tetragonal AuGa₄Ni in P4/mmm; r2SCAN; crystal density 8.86 g/cm3; energy relative to competing phases 9 meV atom⁻¹; cohesive energy of the solid 3.53 eV per atom; Fermi-level density of states 0.32 per eV per atom